DFT results

PET-MAD-S 1.6 (machine-learned potential) run on ordered Hf0.5Zr0.5O2 in P-4m2, uniaxial [001] strain of +3.6% finished: elastic strain energy = 11.99 meV atom⁻¹, uniaxial normal stress (compression negative) = 8.908 GPa
rigid-ion Morse (force field) run on ilmenite-type MnSnO3, (0001) biaxial strain, ε = -1.5% finished: elastic strain energy = 5.325 meV atom⁻¹, average in-plane stress (tensile positive) = -4.749 GPa